Simulation summary

| compound | space group | theory | mean electron effective mass [electron masses] |
|---|---|---|---|
| Ba2Ge | Fm-3m, cubic | HSE06 | 0.79 |
| Be2AuGaSe4 | I-42m | LDA | 0.11 |